Calculated properties

HISS run on Pd4Au4Bi, (100) film, about 9 Å thick (on the ordered crystal's own axes), with Cu for the outermost Au finished: computed band gap = 0.00 eV
HSE06 hybrid DFT run on ordered Cd₀.₅Zn₀.₅Te in #8 finished: computed band gap = 1.76 eV
HSE06 hybrid DFT run on α-WC, cadmium substituting for tungsten, on 1 of 18 sublattice sites finished: density of states within about 0.4 eV of the Fermi level = 0.124 states/eV per atom
r2SCAN meta-GGA run on intermetallic Mg₇In in #12, neutral native indium interstitial, simulation box of 32 atoms finished: density of states within about 0.4 eV of the Fermi level = 0.370 states/eV per atom
SevenNet-l3i5 (machine-learned potential) run on Cs₂SiH₂F₄ in #12 finished: lowest optical phonon at the zone centre (negative if imaginary) = 44.51 cm⁻¹
vdW-DF2 run on AgCu₂PS₄ in #31, nickel substituting for silver, on 1 of 4 sublattice sites (remark: doubtful) finished: computed widest gap near the Fermi level = 0.688 eV
HISS run on NaBTiO4 in I-4 finished: computed band gap = 6.74 eV
r2SCAN+SOC run on intermetallic SrRh₂ in #194, (101̄0) facet, 4.7 Å thick layer finished: work function = 2.49 eV
DFT (PBEsol) run on vanadium hafnium niobium carbide VHfNbC₃ in #156 finished: bulk modulus = 292 GPa
HSE06 hybrid DFT run on V2Pt2S3Se5 in P1 finished: computed widest gap near the Fermi level = 0.491 eV, computed gap between filled and empty levels = 0.491 eV, largest spin moment on one atom = 1.330 μB
DFT (PBEsol) run on intermetallic BaMgGa in #129, silicon substituting for gallium, on 1 of 8 sublattice sites finished: density of states within about 0.4 eV of the Fermi level = 0.693 states/eV per atom
r2SCAN+SOC run on intermetallic La₃Cu in #44, (100) facet, 7.2 Å thick layer finished: work function = 2.86 eV